First-principles data

Crystal	Space group	Method	Theoretical excess of the least direct gap over the band gap by G0W0, before the exciton [eV]
Be15SiB2C6	P-4m2	G0W0 from r2SCAN	0.07
NbSnO3F	#33	G0W0 from r2SCAN	0.13
AlBe2PN4	#62	G0W0 from r2SCAN	0.10
Mg3Si4B6F40	#147	G0W0 from r2SCAN	0.03
Na3Ba3GaAs4	P63mc	G0W0 from r2SCAN	0.00